Compound; Space group; Functional; Remark; Energy of formation [eV/atom]
WReS3Te; P3m1; PET-OMat-S (machine-learned potential); doubtful: it includes the strain energy of another functional's geometry; -0.41